Calculated properties

Crystal & Case & Theory & Remark & Result \\
\hline
gaseous [CdF2]2 & - & PBE0-D3(BJ) & - & dipole moment 0.01 D; HOMO energy -9.86 eV; calculated HOMO-LUMO gap 6.91 eV; zero-point energy 19.2 kJ/mol; standard entropy at 298 K 396 J/(mol K); harmonic wavenumber of the strongest infrared band 577 cm-1 \\
gaseous Cu(acac)(SMe2) & name: (acetylacetonato)(dimethyl sulfide)copper & ωB97M-V without VV10//ωB97X-D3(BJ) & - & dipole moment 3.41 D \\
gaseous ZrCl(OiPr)3 & - & PBE0-D3(BJ) & - & dipole moment 4.29 D; HOMO energy -7.89 eV; calculated HOMO-LUMO gap 7.52 eV; zero-point energy 774.7 kJ/mol; standard entropy at 298 K 639 J/(mol K); harmonic wavenumber of the strongest infrared band 1196 cm-1 \\
gaseous GeH2Et2 & - & PBE0-D3(BJ) & - & dipole moment 0.79 D; HOMO energy -7.79 eV; calculated HOMO-LUMO gap 7.60 eV; zero-point energy 384.8 kJ/mol; standard entropy at 298 K 373 J/(mol K); harmonic wavenumber of the strongest infrared band 2108 cm-1 \\
gaseous [Mo(OH)4]2 & - & PBE0-D3(BJ) & a ground state's spin is unsure & dipole moment 0.03 D; HOMO energy -5.84 eV; calculated HOMO-LUMO gap 4.19 eV; zero-point energy 291.8 kJ/mol; standard entropy at 298 K 545 J/(mol K); harmonic wavenumber of the strongest infrared band 581 cm-1 \\
an isolated pair of neutral Rb and Cd atoms & lowest electronic state found, positive if the Cd end is positive & scalar-relativistic r2SCAN & - & dipole moment (3.5 Å apart) -1.31 D \\
gaseous AsMe2(OH) & - & PBE0-D3(BJ) & - & dipole moment 0.88 D; HOMO energy -6.85 eV; calculated HOMO-LUMO gap 6.57 eV; zero-point energy 229.6 kJ/mol; standard entropy at 298 K 341 J/(mol K); harmonic wavenumber of the strongest infrared band 1025 cm-1 \\
gaseous Y(C5H5)3 & from the crystal with space group P21/c, 8 formula units per primitive cell, hypothetical packing copied from the Ho analogue & rev-vdW-DF2 & - & dipole moment 0.03 D; mean Y-C bond length 2.683 Å \\
gaseous Mo(N(CH3)2)3Cl & - & ωB97X-D3(BJ) & - & dipole moment 3.88 D \\
an isolated pair of neutral Tc and Pt atoms & lowest electronic state found, positive if the Pt end is positive & scalar-relativistic r2SCAN & - & dipole moment (1.5 Å apart) 1.06 D; dipole moment (1.6 Å apart) 1.00 D; dipole moment (1.8 Å apart) -0.95 D; dipole moment (2 Å apart) -1.79 D; dipole moment (2.2 Å apart) -2.65 D \\
pair of neutral Rb and Sb atoms in vacuum & lowest electronic state found, positive when Sb carries the partial positive charge & scalar-relativistic r2SCAN & - & dipole moment (0.7 Å apart) -4.62 D; dipole moment (0.8 Å apart) -4.49 D; dipole moment (0.9 Å apart) -4.77 D; dipole moment (1 Å apart) -5.25 D; dipole moment (1.1 Å apart) -5.70 D; dipole moment (1.2 Å apart) -6.02 D \\
gaseous Hf(NCO)4 & - & PBE0-D3(BJ) & - & dipole moment 0.00 D; HOMO energy -9.08 eV; calculated HOMO-LUMO gap 6.93 eV; zero-point energy 139.8 kJ/mol; standard entropy at 298 K 506 J/(mol K); harmonic wavenumber of the strongest infrared band 2337 cm-1 \\
gaseous VO2Br & name: bromodioxovanadium & ωB97M-V without VV10//ωB97X-D3(BJ) & - & dipole moment 2.17 D \\
gaseous ZnMe(CH2Ph) & name: (benzyl)(methyl)zinc & ωB97M-V without VV10//ωB97X-D3(BJ) & - & dipole moment 0.89 D \\
gaseous In(CH3O)Cl2 & - & ωB97X-D3(BJ) & - & dipole moment 1.52 D \\
an isolated pair of neutral C and Ca atoms & lowest electronic state found, positive if the Ca end is positive & scalar-relativistic r2SCAN & - & dipole moment (0.8 Å apart) 2.11 D; dipole moment (0.9 Å apart) 3.45 D; dipole moment (1 Å apart) 4.60 D; dipole moment (1.1 Å apart) 5.45 D; dipole moment (1.2 Å apart) 5.98 D; dipole moment (1.3 Å apart) 6.33 D \\
gaseous SnMe3(iBu) & - & PBE0-D3(BJ) & - & dipole moment 0.18 D; HOMO energy -7.20 eV; calculated HOMO-LUMO gap 6.86 eV; zero-point energy 601.5 kJ/mol; standard entropy at 298 K 500 J/(mol K); harmonic wavenumber of the strongest infrared band 777 cm-1 \\
gaseous FeCp(SiH3)(CO)2 & - & PBE0-D3(BJ) & - & dipole moment 3.83 D; HOMO energy -7.03 eV; calculated HOMO-LUMO gap 6.20 eV; zero-point energy 339.3 kJ/mol; standard entropy at 298 K 436 J/(mol K); harmonic wavenumber of the strongest infrared band 2077 cm-1 \\
gaseous Si(OH)3(SCH2CH3) & - & ωB97X-D3(BJ) & - & dipole moment 0.67 D \\
gaseous ZrCl2(OH)2 & - & PBE0-D3(BJ) & - & dipole moment 3.95 D; HOMO energy -8.94 eV; calculated HOMO-LUMO gap 7.64 eV; zero-point energy 70.7 kJ/mol; standard entropy at 298 K 393 J/(mol K); harmonic wavenumber of the strongest infrared band 4003 cm-1 \\
gaseous Ni(CO)2(NCMe) & name: (acetonitrile)dicarbonylnickel & ωB97M-V without VV10//ωB97X-D3(BJ) & - & dipole moment 7.54 D \\
gaseous Fe(CO)3(N2) & name: tricarbonyl(dinitrogen)iron & ωB97M-V without VV10//ωB97X-D3(BJ) & - & dipole moment 2.71 D \\
gaseous HCl & - & PBE0-D3(BJ) & - & dipole moment 1.11 D; HOMO energy -9.49 eV; calculated HOMO-LUMO gap 9.04 eV; zero-point energy 17.9 kJ/mol; standard entropy at 298 K 187 J/(mol K) \\
gaseous LuOF & name: fluorooxolutetium & ωB97M-V without VV10//ωB97X-D3(BJ) & - & dipole moment 7.96 D \\
gaseous NEtMe2 & name: ethyldimethylamine & ωB97M-V without VV10//ωB97X-D3(BJ) & - & dipole moment 0.55 D; mean static electronic polarizability 9.51 Å³ \\
pair of neutral Ar and Mo atoms in vacuum & lowest electronic state found, positive when Mo carries the partial positive charge & scalar-relativistic r2SCAN & - & dipole moment (2 Å apart) -4.06 D; dipole moment (2.2 Å apart) -3.49 D; dipole moment (2.4 Å apart) -2.86 D; dipole moment (2.6 Å apart) -2.25 D; dipole moment (2.8 Å apart) -1.71 D; dipole moment (3 Å apart) -1.26 D \\
gaseous ReCp(CO)2(NCMe) & NCMe: acetonitrile & PBE0-D3(BJ) & - & dipole moment 6.47 D; HOMO energy -5.43 eV; calculated HOMO-LUMO gap 4.84 eV; zero-point energy 392.3 kJ/mol; standard entropy at 298 K 497 J/(mol K); harmonic wavenumber of the strongest infrared band 1995 cm-1 \\
gaseous Nb(SiH2Cl)(CH3)3Cl & - & ωB97X-D3(BJ) & - & dipole moment 0.36 D \\
pair of neutral Cl and Fe atoms in vacuum & lowest electronic state found, positive when Fe carries the partial positive charge & scalar-relativistic r2SCAN & - & dipole moment (1.8 Å apart) 3.10 D \\
gaseous HfCl2(OH)2 & name: dichlorodihydroxohafnium & ωB97M-V without VV10//ωB97X-D3(BJ) & - & dipole moment 3.77 D \\
gaseous PbMe & - & PBE0-D3(BJ) & spin-orbit coupling is treated only roughly & dipole moment 0.21 D; HOMO energy -4.40 eV; calculated HOMO-LUMO gap 1.77 eV; zero-point energy 87.6 kJ/mol; standard entropy at 298 K 272 J/(mol K); harmonic wavenumber of the strongest infrared band 438 cm-1 \\
pair of neutral C and Mg atoms in vacuum & lowest electronic state found, positive when Mg carries the partial positive charge & scalar-relativistic r2SCAN & - & dipole moment (0.3 Å apart) -2.85 D; dipole moment (0.35 Å apart) -2.79 D; dipole moment (0.4 Å apart) 0.60 D; dipole moment (0.45 Å apart) 0.95 D; dipole moment (0.5 Å apart) 1.11 D; dipole moment (0.6 Å apart) 1.13 D \\